Computed values

| Compound | Case | Functional | Remark | Shortest Mg–C bond [Å] | Maximum Mg–C bond length [Å] | Shortest Mg(adsorbate)–F(surface) bond length [Å] | Longest Mg–F bond length to the surface [Å] | Perpendicular height above the outermost heavy atom of the adsorbate-free substrate [Å] |
|---|---|---|---|---|---|---|---|---|
| non-crystalline Al₂O₃ carrying 7.2 fluorine atoms per nm² of surface | Mg atom (bonded to 6 C, and to 2 F of the surface) of intact adsorbed MgCp2, coverage 0.90 per nm² | r2SCAN+rVV10 | one small patch, and a learned potential made the glass; the surface is metastable, as it has a lower form; partly dissociated, with a bond stretched by over 18%; a bond of the surface opens | 2.32 | 2.42 | 1.96 | 1.97 | 0.8 |